Computed values

Within r2SCAN, the point defect O_N in AlN (spin state with total moment 1 μB for defect charge 0 and 0 μB for defect charge -1) (remark: one charge is never the lowest (negative U)) is found to have a mass-weighted displacement ΔQ between the charge states (0/-1) of 3.89 amu^½ Å and a largest displacement of an atom between the charge states (0/-1) of 0.75 Å.